Computed values

compound; symmetry; case; method; remark; hole effective mass (harmonic mean over directions) [m_0]
HfSnGeSi3N8; Pm; 1.5 GPa; WC; doubtful; 1.526
B2AlAsSb2; P3m1; -; DFT (LDA); -; 0.241